Simulation summary

## step NH₃* + Cl* -> NH₂* + HCl* over Al-terminated D0₂₃ ZrAl₃(110)
rev-vdW-DF2 results
remark: this method missed its lab check
activation barrier from the separately adsorbed reactants: 1.55 eV

## Langmuir–Hinshelwood step MoOF₄* + Zn* → MoOF₃* + ZnF* on the (110) surface of Mo precovered with 14.3 Zn per nm², slab cell with a surface area of 1.12 nm²
RPBE//rev-vdW-DF2 results
remark: the barrier may be too low, as DFT didn't follow the whole path; DFT didn't follow the whole path
activation barrier from the separately adsorbed reactants: 0.04 eV

## the reaction Ir(CH2CHCHCH2)(Cp)* + O* → Ir(cyclo[CCHCHCHCH])(CH2CHCHCH2)* + OH* on Ir(111) precovered with 7.4 O per nm², 1.61 nm² cell
rev-vdW-DF2 results
remark: this method missed its lab check on clean surfaces' barriers
activation barrier from the separately adsorbed reactants: 0.73 eV